{"formula": "LaRhSn", "sg": "P-62m, No. 189", "xc": "PBEsol with spin–orbit coupling", "resistivity at 300 K (a) [μΩ cm]": 120, "resistivity at 300 K (c) [μΩ cm]": 82}
{"formula": "AgSb(SO4)2", "sg": "R-3, No. 148", "case": "electrons", "xc": "HSE06 with spin–orbit coupling", "Seebeck coefficient at 600 K (doping 1e+18 per cm³) [μV/K]": -554, "Seebeck coefficient at 600 K (doping 1e+19 per cm³) [μV/K]": -357, "Seebeck coefficient at 600 K (doping 1e+20 per cm³) [μV/K]": -175, "Seebeck coefficient at 600 K (doping 1e+21 per cm³) [μV/K]": -58}
{"formula": "TaFeP", "sg": "Pnma, No. 62", "case": "electrons", "xc": "HSE06 with spin–orbit coupling", "Seebeck coefficient at 600 K (doping 1e+18 per cm³) [μV/K]": -7, "Seebeck coefficient at 600 K (doping 1e+19 per cm³) [μV/K]": -7, "Seebeck coefficient at 600 K (doping 1e+20 per cm³) [μV/K]": -7, "Seebeck coefficient at 600 K (doping 1e+21 per cm³) [μV/K]": -8}
{"formula": "Ba2PtZrO6", "sg": "Fm-3m, No. 225", "case": "holes", "xc": "r²SCAN with spin–orbit coupling", "highest power factor over relaxation time (300 K) [×10¹⁰ W/(m K² s)]": 17, "highest power factor over relaxation time (600 K) [×10¹⁰ W/(m K² s)]": 29, "highest power factor over relaxation time (900 K) [×10¹⁰ W/(m K² s)]": 34}